{"compound": "the gas-phase dissociative ionization e⁻ + NiClBr → NiCl + Br⁺ + 2 e⁻", "method": "B2GP-PLYP-D3(BJ)//ωB97X-D3(BJ)", "remark": "not checked against measurements; spin-contaminated; an electronic state is unsure", "thermodynamic threshold energy at 0 K [eV]": 15.40}
{"compound": "gas-phase dissociative ionization e⁻ + GeH3(SMe) → GeH2(SMe) + H⁺ + 2 e⁻", "method": "ωB97M-V//ωB97X-D3(BJ)", "remark": "not checked against measurements", "thermodynamic threshold energy at 0 K [eV]": 16.85}
{"compound": "the gas-phase dissociative electron attachment e⁻ + GeH3Br → GeH2Br + H⁻", "method": "ωB97M-V//ωB97X-D3(BJ)", "remark": "not checked against measurements", "thermodynamic threshold energy at 0 K [eV]": 2.69}
{"compound": "gas-phase ion-pair formation e⁻ + Ta(NtBu)(NEtMe)2 → Ta(NtBu)(NEtMe)⁻ + NEtMe⁺ (rearranged) + e⁻", "method": "PBE0-D3(BJ)//ωB97X-D3(BJ)", "remark": "not checked against measurements", "thermodynamic threshold energy at 0 K [eV]": 8.59}
{"compound": "the gas-phase dissociative ionization e⁻ + TaCl2Br → TaCl2 + Br⁺ + 2 e⁻", "method": "CCSD(T)//ωB97X-D3(BJ)", "remark": "not checked against measurements; a ground state's spin is unsure", "thermodynamic threshold energy at 0 K [eV]": 15.66}
{"compound": "gas-phase electron-impact dissociative ionization FeH(CO)4 + e⁻ → CO⁺ + FeH(CO)3 + 2e⁻", "method": "r2SCAN-D4//ωB97X-D3(BJ)", "remark": "not checked against measurements", "thermodynamic threshold energy at 0 K [eV]": 15.50}
{"compound": "dissociative electron ionisation of an isolated TaCl4I molecule giving neutral TaCl4, I⁺ and 2 outgoing electrons", "method": "PBE0-D3(BJ)//ωB97X-D3(BJ)", "remark": "not checked against measurements; includes a large, rough spin-orbit shift", "thermodynamic threshold energy at 0 K [eV]": 12.58}
{"compound": "gas-phase dissociative ionization e⁻ + SiMe(OEt)3 → Si(OEt)3 + CH3⁺ + 2 e⁻", "method": "PBE0-D3(BJ)//ωB97X-D3(BJ)", "remark": "not checked against measurements", "thermodynamic threshold energy at 0 K [eV]": 13.98}
{"compound": "electron-impact ion-pair formation from gas-phase Mo(CO)2(N2) producing Mo(CO)2⁻ and N2⁺", "method": "r2SCAN-D4//ωB97X-D3(BJ)", "remark": "not checked against measurements", "thermodynamic threshold energy at 0 K [eV]": 15.68}
{"compound": "the gas-phase ion-pair formation e⁻ + GeH2(C2H4) → GeH(C2H4)⁺ + H⁻ + e⁻", "method": "ωB97M-V//ωB97X-D3(BJ)", "remark": "not checked against measurements", "thermodynamic threshold energy at 0 K [eV]": 8.90}
{"compound": "the gas-phase dissociative electron attachment e⁻ + ReO3Cl → ReO3 + Cl⁻", "method": "CCSD(T)//ωB97X-D3(BJ)", "remark": "not checked against measurements; some of this molecule's thresholds have a large triples correction", "thermodynamic threshold energy at 0 K [eV]": 0.63}
{"compound": "dissociative electron ionisation of an isolated MnO3Cl molecule into MnO2Cl⁺, atomic oxygen and 2 outgoing electrons", "method": "PBE0-D3(BJ)//ωB97X-D3(BJ)", "remark": "not checked against measurements; the double hybrid and the other functionals disagree", "thermodynamic threshold energy at 0 K [eV]": 13.69}
{"compound": "gas-phase dissociative electron attachment e⁻ + Mg(OH)(OMe) → Mg(OMe)⁻ + OH", "method": "r2SCAN-D4//ωB97X-D3(BJ)", "remark": "not checked against measurements", "thermodynamic threshold energy at 0 K [eV]": 3.36}
{"compound": "gas-phase dissociative electron attachment e⁻ + SiMe3(OCH2CF3) → SiMe3 + OCH2CF3⁻", "method": "r2SCAN-D4//ωB97X-D3(BJ)", "remark": "not checked against measurements", "thermodynamic threshold energy at 0 K [eV]": 2.46}
{"compound": "dissociative electron attachment to gas-phase Ga(SiCl3)Cl2 producing GaCl2⁻ and SiCl3", "method": "PBE0-D3(BJ)//ωB97X-D3(BJ)", "remark": "not checked against measurements", "thermodynamic threshold energy at 0 K [eV]": -0.22}
{"compound": "the gas-phase dissociative ionization e⁻ + YBr2(NH2) → YBr(NH2)⁺ + Br + 2 e⁻", "method": "B2GP-PLYP-D3(BJ)//ωB97X-D3(BJ)", "remark": "not checked against measurements", "thermodynamic threshold energy at 0 K [eV]": 10.76}
{"compound": "dissociative electron ionisation of an isolated CF3CH2I molecule giving neutral CF3CHI, H⁺ and 2 outgoing electrons", "system": "parent molecule: 1,1,1-trifluoro-2-iodoethane", "method": "ωB97M-V//ωB97X-D3(BJ)", "thermodynamic threshold energy at 0 K [eV]": 17.72}
{"compound": "O atom elimination from CrO2(OH) upon gas-phase electron capture to leave the CrO(OH)⁻ anion", "method": "CCSD(T)//ωB97X-D3(BJ)", "remark": "not checked against measurements; a large triples correction; spin-contaminated", "thermodynamic threshold energy at 0 K [eV]": 3.93}
{"compound": "the gas-phase dissociative electron attachment e⁻ + BF(NH3) → B(NH3)⁻ (as loosely held pieces) + F", "method": "r2SCAN-D4//ωB97X-D3(BJ)", "remark": "not checked against measurements", "thermodynamic threshold energy at 0 K [eV]": 3.50}
{"compound": "electron-impact fragmentation of SnH3(OH) gas into the cation SnH2(OH)⁺ and the atomic anion H⁻", "method": "B2GP-PLYP-D3(BJ)//ωB97X-D3(BJ)", "remark": "not checked against measurements", "thermodynamic threshold energy at 0 K [eV]": 10.00}
{"compound": "electron-impact fragmentation of AlHI gas into the cation AlI⁺ and the atomic anion H⁻", "method": "CCSD(T)//ωB97X-D3(BJ)", "remark": "not checked against measurements", "thermodynamic threshold energy at 0 K [eV]": 9.56}
{"compound": "the gas-phase dissociative electron attachment e⁻ + MoCl4(PMe3) → MoCl3(PMe3)⁻ + Cl", "method": "r2SCAN-D4//ωB97X-D3(BJ)", "remark": "not checked against measurements", "thermodynamic threshold energy at 0 K [eV]": 1.50}
{"compound": "electron-impact fragmentation of GaF2(NH2) gas into the cation GaF(NH2)⁺ and the atomic anion F⁻", "method": "B2GP-PLYP-D3(BJ)//ωB97X-D3(BJ)", "remark": "not checked against measurements", "thermodynamic threshold energy at 0 K [eV]": 9.91}
{"compound": "gas-phase ion-pair formation e⁻ + Nb(NtBu)Br3 → Nb(NtBu)Br2⁺ + Br⁻ + e⁻", "method": "PBE0-D3(BJ)//ωB97X-D3(BJ)", "remark": "not checked against measurements", "thermodynamic threshold energy at 0 K [eV]": 8.10}
{"compound": "the gas-phase dissociative electron attachment e⁻ + MoF5 → MoF4 + F⁻", "method": "PBE0-D3(BJ)//ωB97X-D3(BJ)", "remark": "not checked against measurements", "thermodynamic threshold energy at 0 K [eV]": 0.70}
{"compound": "the gas-phase dissociative ionization e⁻ + GaMe(NMe2)2 → Ga(NMe2)2⁺ + CH3 + 2 e⁻", "method": "B2GP-PLYP-D3(BJ)//ωB97X-D3(BJ)", "remark": "not checked against measurements", "thermodynamic threshold energy at 0 K [eV]": 9.37}
{"compound": "the gas-phase dissociative electron attachment e⁻ + AlH2(OH) → AlH2⁻ + OH", "method": "ωB97M-V//ωB97X-D3(BJ)", "remark": "not checked against measurements", "thermodynamic threshold energy at 0 K [eV]": 4.48}
{"compound": "gas-phase dissociative ionization e⁻ + InH2(OiPr) → InH2 + OiPr⁺ (rearranged) + 2 e⁻", "method": "ωB97M-V//ωB97X-D3(BJ)", "remark": "not checked against measurements", "thermodynamic threshold energy at 0 K [eV]": 8.94}
{"compound": "gas-phase ion-pair formation e⁻ + Si(CH2Ph)F3 → SiF3⁻ + CH2Ph⁺ + e⁻", "method": "B2GP-PLYP-D3(BJ)//ωB97X-D3(BJ)", "remark": "not checked against measurements", "thermodynamic threshold energy at 0 K [eV]": 8.53}
{"compound": "electron-impact dissociative attachment of TaOI2 gas forming TaI2 and O⁻", "method": "r2SCAN-D4//ωB97X-D3(BJ)", "remark": "not checked against measurements; a ground state's spin is unsure", "thermodynamic threshold energy at 0 K [eV]": 6.80}
{"compound": "H atom elimination from SiH2(CO) upon gas-phase electron capture to leave the SiH(CO)⁻ anion", "method": "r2SCAN-D4//ωB97X-D3(BJ)", "remark": "not checked against measurements", "thermodynamic threshold energy at 0 K [eV]": 1.33}
{"compound": "gas-phase dissociative electron attachment e⁻ + Ge(CH2tBu)Cl3 → GeCl3 + CH2tBu⁻", "method": "B2GP-PLYP-D3(BJ)//ωB97X-D3(BJ)", "remark": "not checked against measurements", "thermodynamic threshold energy at 0 K [eV]": 3.28}